Compound & Symmetry & System & Functional & Result \\
\hline
C18H12CuS12 & P-1 & +1.5% isotropic strain within the (010) plane & HSE06+D3(BJ) & calculated band gap 0.00 eV \\
Na2CuSbS4 & Amm2 & +3% isotropic strain within the (001) plane & PBEsol & volume 25.1 Å³/atom \\